Calculated properties

[Bi(C$_{6}$H$_{6}$O$_{7}$)(H$_{2}$O)$_{5}$]+ in water, distorted dodecahedral, singlet, ligand bound by 1 alcohol OH and 2 carboxyl O, protonated at carboxyl O and coordinated alcohol O; ligand, in any protonation state: citrate / B3LYP-D4/C-PCM with no outer waters / bond distance from bismuth to the nearest carboxyl oxygen of the ligand 2.296 angstrom / greatest interatomic distance between bismuth and a carboxyl oxygen bonded to it 2.301 angstrom / bond length from Bi to the ligand's alcohol OH 2.489 angstrom / r$_{min}$(Bi–O$_{water}$) 2.522 angstrom / maximum Bi–O(water) bond length 2.680 angstrom